Simulation summary

r2SCAN meta-GGA run on hexagonal zinc oxide (ZnO) in P6_3mc, Na_Zn at the perfect basal screw dislocation, Burgers vector 1/3⟨11-20⟩, line along ⟨11-20⟩, core structure: shuffle set, in the middle of a six-membered ring, one defect per 12.9 Å of line finished: dNN(Na), bulk, q = -1 = 2.18 Å, Löwdin atomic charge on Na in the bulk (q = -1) = 0.68 e
r2SCAN meta-GGA run on CdTe in F-43m, Na on Cd's site at the Te core of the 30° Shockley partial, Burgers vector 1/6⟨112⟩, line along ⟨110⟩, glide plane (111), lowest core structure found, one defect per 18.5 Å of line finished: shortest interatomic distance to Na at the core in charge state +1 = 2.98 Å, Löwdin atomic charge of Na at the dislocation core (defect charge state +1) = 0.62 e, lowest-energy site to core center distance (q = +1) = 4.1 Å, ΔV/V (Voronoi) of its most favorable site in the clean core (q = +1) = -0.9 %